α-quartz SiO2(0001) with 9.7 geminal silanols per nm², surface O atom (bonded to H, and to F of the adsorbate; donating an H bond to O; 1.6 Å above the adsorbate-free surface's top heavy atom) beside reacted F2 (split into FHO (with OH from the slab, with no bond to the surface) and F (on Si)), coverage 0.70 per nm²
functional: r2SCAN+rVV10
remark: other products may be lower
interatomic distance between bonded O and H atoms: 0.99 Å
d(O–F_ads): 1.44 Å
H···A contact length of the donated hydrogen bond (A = O): 1.85 Å

hydroxylated α-Al2O3(0001), with 15.3 bridging OH per nm², O atom (in C2H6AlO; bonded to H and Al; accepting an H bond from O) of the adsorbed product of the step O-AlEt2* + H2O → O-AlEt(OH)* + C2H6 (earlier: AlEt3 monomer binds at O-H and loses Et as C2H6), coverage 0.73 per nm²
functional: r2SCAN+rVV10
remark: the product may have lower forms
interatomic distance between bonded O and H atoms: 0.96 Å
interatomic distance between bonded O and Al atoms: 1.76 Å
r(H···A) as hydrogen-bond acceptor from O–H: 1.63 Å
z coordinate relative to the highest non-hydrogen atom of the slab without adsorbate: 2.3 Å